Simulation summary

## Ga$_{8}$Sn$_{3}$Te$_{17}$ (P4), light: sun, lifetime: 1, gap: HSE06, bands: semilocal
AMSET (on r²SCAN's bands) results
μ$_{e}$ in the photovoltaic cell: 66.6 cm² V⁻¹ s⁻¹
μ$_{p}$ in the cell: 21.6 cm² V⁻¹ s⁻¹